Computed values

optB86b-vdW predicts that O3 Sb1 Tl1 (R-3) has a mass density of 6.97 g/cm3 and an E_hull (compound itself excluded from the hull) of -83 meV/atom.